Computed values

Formula  Symmetry  Theory  V/N [Å3/atom]
ScSbO₄  C2/m, #12  SevenNet-l3i5 (machine-learned potential)  14.2
Ga₂SnTe  I4̄2d, #122  B1WC  29.1